Calculated properties

Formula  Space group  Case  experiment  Functional  Remark  Result
Pb₃S₆W  Fm-3m, No. 225  -  -  LDA  doubtful  density of states within about 0.2 eV of the Fermi level 0.319 states/eV per atom
TaW6Mo  P2/m  -1% biaxial strain in the (001) plane  -  PET-OMAD-S (machine-learned potential)  -  volume 16 Å³/atom
Bi₂GeTe₄  I-4m2, No. 119  -  Bi2GeTe4 (R-3m): band gap = 0.2 eV (0 K)  WC  -  theoretical band gap 0.0 eV
NbSi5C6  P3m1  +1.6% biaxial strain in the (0001) plane  -  GGA-PBEsol  -  strain normal to the (0001) plane -0.534 %
Ga2SeS  -  sheet  -  RPBE  -  theoretical band gap 1.9 eV
GdOBr  P4/nmm  -3% biaxial strain in the (001) plane  -  RPBE+D3(BJ)  -  largest spin moment on one atom 6.983 μB
AlInP₂  P3m1, No. 156  -2% biaxial strain in the (11-20) plane  -  GFN1-xTB (tight binding)  -  energy relative to the unstrained cell 7.159 meV/atom; mean in-plane stress, positive in tension -2.409 GPa
SiS2-type beryllium chloride  -  -  -  r2SCAN+D3(BJ)  -  shear modulus (Hill average) 8.35 GPa; Young's modulus (Hill average) 20.84 GPa; Poisson's ratio (Hill average) 0.247
Ag₃Al₂Ni₃  Pmm2, No. 25  -  -  LDA  -  density of states within about 0.2 eV of the Fermi level 0.550 states/eV per atom
GeZrO4  Cmmm  -1% uniaxial strain along [010]  -  WC  -  energy relative to the unstrained cell 1.718 meV/atom; uniaxial stress, positive in tension -4.947 GPa
PdS₂Se₂W  Cm, No. 8  -  -  rVV10  -  density 6.759 g/cm³; mean distance to the nearest neighbour 2.439 Å; lattice constant a 12.98 Å; lattice constant b 3.402 Å; lattice constant c 6.198 Å; β of the conventional cell 113.1 °
GaInTe₂  P6₃mc, No. 186  -  -  SevenNet-l3i5+D3(BJ) (machine-learned potential)  -  volume 33 Å³/atom
cubic diamond (carbon)  -  +3% uniaxial strain along [001]  C (diamond, Fd-3m): static permittivity = 5.5 (undoped)  GGA-PBE  -  static dielectric constant 6
MoS₄W  -  freestanding sheet, -1% uniaxial strain in its plane, at right angles to a shortest lattice vector  -  r²SCAN  -  lattice constant a 3.192 Å; lattice constant b 5.461 Å; mean distance to the nearest neighbour 2.399 Å; height between the outermost atoms 3.121 Å; shortest distance from S to its first shell of neighbours 2.394 Å; longest distance from S to its first shell of neighbours 2.409 Å
Na3Ag3CoO4  P63mc  -  -  PBE+U  -  magnetic moment 0.0 μB/atom
CPbSiSn  P3m1, No. 156  -  -  rev-vdW-DF2  -  volume 20 Å³/atom